Computed values

crystal & symmetry & case & functional & remark & result \\
\hline
Al2O3 on As-terminated In0.5Ga0.5As(001) & - & As atom (bonded to 1 H at 1.51 Å, 1 Al at 2.45 Å, 1 Ga at 2.53 Å and 1 In at 2.66 Å; bonded to the added H; 1.4 Å into the In0.5Ga0.5As from the interface) at a regular As-As bond with added 2 H (charge +2; 1.1 Å into the In0.5Ga0.5As from the interface) in a stack & r2SCAN ΔSCF on HSE06 geometries & atoms' shifts narrowly missed their lab check; one small model of the interface; the alloy is an ordered stand-in; atoms move off their sites & As 3d CLS vs. the mean BE in the defect-free In₀.₅Ga₀.₅As interior 0.87 eV \\
cubic AlAs & - & arsenic–aluminum divacancy, charge 0, atom: As with 3 Al at 2.40 to 2.43 Å, 2.2 Å from the defect & HSE06 ΔSCF on r2SCAN geometries & such values missed their lab check; one k-point can split like atoms by about 0.3 eV & As 3d core-level shift relative to the perfect crystal -0.98 eV \\
Al₂O₃/As-terminated GaAs(001) & - & As atom (bonded to 2 Ga at 2.48 to 2.54 Å and 1 As at 2.48 Å; 0.0 Å from the defect's centre; 1.2 Å into the GaAs from the interface) at an As dangling bond (backed by two Ga and one As) (charge -1; 1.2 Å into the GaAs from the interface) in a stack & PBEsol ΔSCF on HSE06 geometries & atoms' shifts narrowly missed their lab check; one small model of the interface & As 3d CLS vs. the mean BE in the defect-free GaAs interior -0.09 eV; initial-state component of the As 3d binding-energy shift, referenced to the average peak position inside the pristine GaAs -0.11 eV; As 3d core-level shift due to final-state screening, measured from the interior average of the GaAs with the defect absent 0.02 eV \\
zinc-blende GaAs & - & selenium replacing arsenic, charge +1, atom: As with 4 Ga at 2.43 to 2.47 Å, 4.0 Å from the defect & r2SCAN ΔSCF & such values missed their lab check; one k-point can split like atoms by about 0.3 eV & As 3d core-level shift relative to the perfect crystal 0.28 eV; initial-state term of ΔE_B(As 3d) (defective minus perfect crystal) 0.27 eV; final-state contribution to the As 3d core-level shift relative to the perfect crystal 0.01 eV \\
cubic BAs & - & complex of silicon replacing arsenic and beryllium replacing boron, charge 0, atom: As with 3 B at 2.05 to 2.09 Å and 1 Be at 2.11 Å, 2.1 Å from the defect & r2SCAN ΔSCF & such values missed their lab check; one k-point can split like atoms by about 0.3 eV & As 3d core-level shift relative to the perfect crystal -0.66 eV; initial-state term of ΔE_B(As 3d) (defective minus perfect crystal) -0.64 eV; final-state contribution to the As 3d core-level shift relative to the perfect crystal -0.02 eV \\
rutile GeO2 & P42/mnm & Al on Ge's site next to As on Ge's site, charge 0, atom: As with 6 O at 1.80 to 1.87 Å, part of the defect & r2SCAN ΔSCF & such values missed their lab check & As 3d core-level shift with respect to As_Ge in the +1 charge state -0.42 eV; initial-state As 3d binding-energy shift with respect to the As_Ge defect with charge +1 -0.44 eV; final-state relaxation contribution to the As 3d BE shift (reference: As on the Ge sublattice at charge +1) 0.02 eV \\